{"compound": "bare Cu(100) surface", "system": "MoCl5 adsorbed, supercell area of 1.01 nm²", "method": "r2SCAN+rVV10", "shortest adsorbate–surface Cl–Cu distance (Cl of the adsorbate, Cu of the surface) [angstrom]": 2.28, "shortest adsorbate–surface Mo–Cu distance (Mo of the adsorbate, Cu of the surface) [angstrom]": 2.75, "maximum adsorption-induced Mo–Cl bond stretching in the molecule [%]": 14, "net molecular charge in the adsorbed state (Bader partitioning) [e]": -1.25}